| Formula | Symmetry | Theory | Energy of mixing from Rb2MgZnF6 and Rb2SrZnF6 in the P4/mmm structure [meV/atom] |
|---|---|---|---|
| Rb4SrMgZn2F12 | I4/mmm | PBE+D4 | -15.52 |